We ran r²SCAN on a Ga atom (bonded to 5 O; 3.90 Å from the defect) at interstitial H (charge -1; as a hydroxyl; nearest metals Ga at 2.2 Å, Ga at 2.4 Å, In at 2.7 Å, In at 3.0 Å and Ga at 3.2 Å) in In-Ga-O in the amorphous phase (In:Ga at. ratio 1:5) (remark: such values missed their lab check; a learned potential made the glass; metals trap two of the electrons, and in HSE06 such forms are almost never as stable as charge +1; includes a lasting rearrangement of the glass) and found that its ⁷¹Ga quadrupole coupling constant (C_Q) is -28.7 MHz and its asymmetry parameter of the nuclear quadrupole interaction is 0.58.